First-principles data

Formula; Case; Theory; Remark; Solute segregation energy from the preferred site in bulk copper (negative for binding) [eV]
In diffusion along the coincidence interface between Cu (111) and Ru (0001); domain matching at 13:12 surface unit cells, 16.1° twist, Ru carrying strains of -2.7% and -2.7%; DFT (PBEsol); "the same calculation in r2SCAN missed its lab check; an idealized interface"; -0.30
Mn migration along the fcc Cu Σ11 (332)[1-10] symmetric tilt GB; -; RPBE; the same calculation in r2SCAN missed its lab check; -0.15